First-principles data

H atom transfer from adsorbed CH3CHCH3 to the Al-terminated Al3Ti(110) surface, leaving CH3CCH3* was studied in harmonic transition-state theory on RPBE//rev-vdW-DF2, where its log10 of the forward rate coefficient in s⁻¹ at 200 °C equals -4.3, its log10 of the forward rate coefficient in s⁻¹ at 300 °C equals -1.4, its log10 of the forward rate coefficient in s⁻¹ at 400 °C equals 0.7 and its log10 of the reverse rate constant in s⁻¹ at 300 °C, per site at unit coverages equals 4.1. The vacancy–W complex (V(In)–W(In)) in IGZO (P2/m, no. 10) (no cation disorder, lowest-energy defect geometry at each charge) was studied in DFT (r2SCAN) (remark: the supercell may bias an open shell's anisotropy; not checked against measurements), where its lowest eigenvalue of the elastic dipole tensor in charge state -1, with the Fermi level at the VBM (positive for lattice expansion) equals -6.7 eV, its elastic dipole P_mid (intermediate eigenvalue, positive for outward expansion of the crystal), charge -1, E_F = VBM equals -5.9 eV and its P_max(q = -1, E_F = E_VBM), largest eigenvalue of the elastic dipole tensor (positive = expansion) equals -0.5 eV.